Simulation summary

crystal & symmetry & system & method & remark & result & experimental value \\
\hline
LaAu3 & Cmcm & - & DFT-r2SCAN & - & formation energy -0.8 eV/atom & - \\
La$_{2}$SeS$_{2}$ & Pnma, No. 62 & - & DFT-r2SCAN & - & formation energy -2.5 eV/atom & - \\
Li$_{2}$SiS$_{3}$ & Cmc2$_{1}$, No. 36 & - & r2SCAN+rVV10 & - & volume 19 Å³/atom & - \\
VO & Cmcm, No. 63 & - & r2SCAN linear response & - & Curie-Weiss temperature by linear response -1926 K & - \\
Li$_{3}$SbS$_{4}$ & R3c, No. 161 & - & DFT-PBEsol & - & magnetic moment 0.0 μB/atom & - \\
Cs$_{2}$LaIO$_{6}$ & P6$_{3}$mc, No. 186 & - & DFT-HSE06 & - & calculated least direct gap 4.25 eV & - \\
CoMnS2 & Pmc21 & - & DFT-r2SCAN & - & density 3.76 g/cm³; energy above competing phases 24 meV/atom; cohesive energy 4.26 eV/atom & - \\
PtAl$_{2}$MoO$_{6}$ & Cmmm, No. 65 & - & DFT-r2SCAN & - & density 7.61 g/cm³; cohesive energy 5.79 eV/atom; states at Fermi level 0.119 per eV per atom & - \\
Sc3Ni4Si4 & Immm & - & DFT-PBEsol & - & formation energy -0.9 eV/atom & - \\
NaLiCo$_{2}$O$_{4}$ & P6$_{3}$/mmc, No. 194 & - & DFT-HSE06 & - & calculated band gap 4.1 eV & - \\
CoAl2CrO6 & R3 & - & DFT-PBE & - & density 4.80 g/cm³; energy above competing phases 36 meV/atom; cohesive energy 5.68 eV/atom & - \\
NiCo$_{2}$O$_{3}$ & P-3m1, No. 164 & - & r2SCAN+rVV10 & - & density 6.74 g/cm³; energy above competing phases 83 meV/atom; cohesive energy 5.05 eV/atom & - \\
Sr2H3 & P63/mmc & - & DFT-HSE06 & - & calculated band gap 0.0 eV & - \\
BaCdO2 & Pnma & - & DFT-PBE & - & density 6.71 g/cm³; energy above competing phases -38 meV/atom; cohesive energy 4.04 eV/atom & - \\
BCl$_{3}$ & P6$_{3}$/m, No. 176 & - & optB86b-vdW & - & magnetic moment 0.0 μB/atom & - \\
B8 MgTe & - & - & r2SCAN+rVV10 & - & formation energy -1.0 eV/atom & MgTe (wurtzite, P63mc): formation enthalpy = -209.3 kJ/mol (298 K) \\
CoBr2Cl2 & P-3m1 & - & r2SCAN+rVV10 & the magnetic order is undecided & magnetic moment 0.6 μB/atom & - \\
HBO$_{2}$ & R3, No. 146 & - & DFT-HSE06 & - & calculated least direct gap 8.66 eV & - \\
GdNi$_{2}$Si & Cmcm, No. 63 & - & DFT-r2SCAN & the magnetic order is undecided & largest atomic moment 7.07 μB; magnetisation 1.34 T; size of the spin polarisation at Fermi level 11 %; lead of parallel spins over the best other order 0.0 meV per magnetic atom & - \\
ZrSnS$_{3}$ & Pnma, No. 62 & - & DFT-r2SCAN & - & formation energy -1.3 eV/atom & - \\
CaCrF6 & R-3 & - & DFT-r2SCAN & - & density 2.99 g/cm³; energy above competing phases -31 meV/atom; cohesive energy 4.68 eV/atom & - \\
Ca$_{2}$MnSbO$_{6}$ & P2$_{1}$/c, No. 14 & - & DFT-r2SCAN & - & calculated least direct gap 1.06 eV & - \\
Li3As & P63/mmc & - & DFT-HSE06 & - & calculated band gap 1.2 eV & - \\
spinel CdSc$_{2}$S$_{4}$ & - & - & r2SCAN+rVV10 & - & formation energy -1.8 eV/atom & - \\
WMoOBr$_{3}$Cl$_{4}$ & P1, No. 1 & - & r2SCAN+rVV10 & - & volume 28 Å³/atom & - \\
Rb$_{2}$Te$_{2}$ & Immm, No. 71 & - & r2SCAN+rVV10 & - & volume 46 Å³/atom & - \\
PdTiF$_{6}$ & P312, No. 149 & - & DFT-r2SCAN & - & volume 13 Å³/atom & - \\
Cs19K5Sn24 & F-43m & - & DFT-r2SCAN & - & magnetic moment 0.0 μB/atom & - \\
Ba2ThZrO6 & C2/m & - & DFT-HSE06 & - & calculated least direct gap 5.68 eV & - \\
RhAu$_{2}$Zn$_{2}$ & I4/mmm, No. 139 & - & DFT-r2SCAN & - & shear modulus 43 GPa; Young's modulus 118 GPa & - \\
YBeGa & P-6m2, No. 187 & NSP calculation & DFT-r2SCAN & - & volume 18 Å³/atom & - \\
BaHgGeTe$_{4}$ & I-4, No. 82 & - & r2SCAN+rVV10 & - & calculated band gap 0.1 eV & - \\